Computed values

Ti6CuRu2Zn3 (Cmmm) / PET-OMat-S (machine-learned potential) / transverse wave speed cT in a polycrystalline solid 2.665 km s⁻¹ / θD^el 360.4 K
InB3Sb2As2 (R3m) / PET-OMAD-S (machine-learned potential) / bulk modulus B 87 GPa
Ta3W6NbNi2 (Immm) / hybrid DFT (HSE06) / lowest zone-center optical phonon frequency (negative if imaginary) 109.8 cm-1
CaAgSbO4 (I-4) / hybrid DFT (HSE06) / calculated smallest direct gap 3.012 eV / hole eff. mass (directional harmonic avg.) 6.197 mₑ
In4B2As3Sb3 (P3m1) / DFT (PBEsol) / bulk modulus B 53 GPa
Mg6AlIn (P4/mmm) / OFR2 / mean atomic volume 21.0 Å³/atom
BiSb3SeTe5 (Pm) / r2SCAN+D4+SOC (remark: doubtful: the gap is so narrow that the bands may be crossed or inverted) / calculated band-gap energy 0.14 eV
RbLiTe (P4/nmm) / EV93 (remark: doubtful) / hole eff. mass (directional harmonic avg.) 0.902 mₑ
TiCr5 (C2/m), cell parameters taken from TiV5 / DFT (r2SCAN) / lowest zone-center optical phonon frequency (negative if imaginary) 158.7 cm-1
zirconium monogermanide (Cmcm), (001) biaxial strain, ε = +3% / OFR2 / average DOS within approximately ±0.2 eV of the Fermi level 0.364 states/eV per atom / Fermi velocity averaged over the Fermi surface 4.159 10⁵ m/s / E_strain 19.82 meV atom⁻¹ / average in-plane stress (tensile positive) 6.082 GPa
La2Ta3NbRu6 (I4mm) / DFT (r2SCAN) / theoretical density 11.64 g/cm3 / nearest-neighbor distance averaged over all atoms 2.719 angstrom / length of lattice vector a 4.459 angstrom / unit-cell edge length c 21.81 angstrom / mean Nb–neighbor distance (8 nearest neighbors) 2.700 angstrom / mean Ta–neighbor distance (8 nearest neighbors) 2.698 angstrom
Sc2Co2MnRuGe4 (C222) / DFT (PBEsol) (remark: not the ground state) / mean atomic volume 15.2 Å³/atom
kotulskite (PdTe) (P63/mmc), -1.2% uniaxial strain along [1-100] / hybrid DFT (HSE06) / average DOS within approximately ±0.2 eV of the Fermi level 0.388 states/eV per atom / Fermi velocity averaged over the Fermi surface 6.806 10⁵ m/s / E_strain 0.224 meV atom⁻¹ / σ (uniaxial, tension positive) -0.423 GPa
Sc2AsSe (P4/mmm) / DFT (PBEsol) / mean atomic volume 19.7 Å³/atom
PbCd3Se2S2 (C2) / MS1 / mean atomic volume 29.6 Å³/atom
TiTa2N (P4/nmm) / DFT (LDA) / average DOS within approximately ±0.2 eV of the Fermi level 0.602 states/eV per atom